First-principles data

With RPBE//rev-vdW-DF2, we obtain for cyclic C(CH₂CH₃)CH₂CH₂CHCHCH adsorbed on the Ru(101̄1) surface (remark: the same calculation in rev-vdW-DF2 missed its lab check) an adsorption energy (negative if bound) of -0.80 eV and a formation energy (against CH4(g) and H2(g)) of 7.89 eV.
Calculations on an In atom (bonded to 6 O; 3.16 Å from the defect) at interstitial H (charge -1; as H on metal; nearest metals In at 1.8 Å, In at 2.0 Å, In at 2.8 Å, In at 3.2 Å and In at 3.3 Å) in non-crystalline In₂O₃ with r2SCAN meta-GGA (remark: not checked against measurements; a learned potential made the glass; usually not the lowest form at this charge; without the cell's charged background, about 0.2 eV higher per unit of positive charge; with the core hole its sign may differ) yield an initial-state In 1s binding-energy shift (relative to its element's mean in the defect-free film) of -0.21 eV and an initial-state In 1s binding-energy shift (relative to the same atom without the defect) of -0.15 eV.
With r2SCAN meta-GGA, we obtain for the recoil ejection of H from the surface of dimerized Si(100) (2×1) with a single H chemisorbed on every dimer atom (kick along the outward normal to the H atom, which has 1 H-Si bond to the surface and is outermost, 1.18 nm² cell at 0 K) (remark: on a coarse k-mesh that may miss the band edges) a calculated band gap of the slab (before the kick) of 1.72 eV.
With r2SCAN-D4//ωB97X-D3(BJ), we obtain for TeOBr₂ → TeOBr + Br (gas phase) (remark: not checked against measurements) a bond dissociation energy at 0 K of 2.15 eV.